Simulation summary

According to PBEsol on HSE06 geometries, a Cu interstitial in c-Si (charge 0, spin 1/2, about Td symmetry, nucleus: Cu with 10 Si at 2.42 to 2.76 Å, part of the defect and with the most spin) (remark: not checked against measurements; probably depends on the cell's size) has a ⁶³Cu NQCC (eQV_zz/h) of 0.00 MHz.